Simulation summary

formula, system, functional, remark, isotropic ¹⁴N hyperfine coupling a [MHz], axial ¹⁴N hyperfine coupling b (A∥ = a + 2b) [MHz]
AlN, "Be_Al–V_N, charge +1, spin 1/2, about Cs symmetry, nucleus: N with 4 Al at 1.84 to 1.91 Å, 1.84 Å from the atom with the most spin, mean of 2 alike", r2SCAN on HSE06 geometries, in a test radical the isotropic part was over 25% off the all-electron value, 7.16, 1.71